Calculated properties

cubic rubidium lithium nickel fluoride Rb<sub>2</sub>LiNiF<sub>6</sub> in Fm-3m, No. 225, spins alternating (001) planes by PBEsol -> a-axis length 8.101 angstrom, ρ 4.381 g cm⁻³, average nearest-neighbor distance ⟨d<sub>NN</sub>⟩ 2.097 angstrom
cubic N<sub>8</sub>Si<sub>5</sub>Zr in F-43m, No. 216 by SevenNet-0+D3(BJ) (machine-learned potential) (remark: without LO-TO splitting) -> highest-frequency Γ mode without LO–TO splitting 1115 cm⁻¹
hexagonal tantalum indium tin carbide Ta<sub>4</sub>InSnC<sub>2</sub> in P-6m2, No. 187 by HSEsol -> elastic stiffness constant C<sub>33</sub> 325.2 GPa, elastic stiffness constant C<sub>44</sub> 122.7 GPa, ν<sub>H</sub> 0.273, longitudinal wave velocity of the polycrystalline aggregate 5.085 km s⁻¹, isotropic aggregate V<sub>S</sub> 2.843 km s⁻¹, θ<sub>D</sub> from elastic constants 380.4 K
rhombohedral magnesium aluminum bismuth oxide Mg<sub>2</sub>AlBiO<sub>6</sub> in R3, No. 146 by r2SCAN -> E<sub>form</sub> -2.4 eV/atom
rhombohedral intermetallic MnNi<sub>7</sub> in R-3m, No. 166, on the lattice of MnPd7 by PBEsol -> electronic density of states near the Fermi level (within about 0.4 eV) 1.722 states/eV per atom, degree of spin polarisation around E<sub>F</sub> -62.59 %, VRH shear modulus G 33.73 GPa, VRH-averaged elastic modulus E 68.16 GPa, elastic stiffness constant C<sub>11</sub> 71.33 GPa, elastic stiffness constant C<sub>12</sub> 1.12 GPa
orthorhombic magnesium zinc sulfide MgZn<sub>5</sub>S<sub>6</sub> in C222, No. 21 by WC -> CBM effective mass 0.18 m₀
Pb4GaTaO8 in Cmmm by PBEsol -> atomic volume 14 Å³ per atom
rhombohedral AlAs<sub>3</sub>Ga<sub>3</sub>Sb in R3m, No. 160, +2.4% biaxial strain in the (0001) plane by HSE06 -> a-axis length 4.193 angstrom, unit-cell parameter c 39.81 angstrom, ρ 4.788 g cm⁻³, average nearest-neighbor distance ⟨d<sub>NN</sub>⟩ 2.490 angstrom, minimum first-shell coordination distance d<sub>min</sub> of Al 2.531 angstrom, longest Al–X distance (X = first-shell neighbor) 2.665 angstrom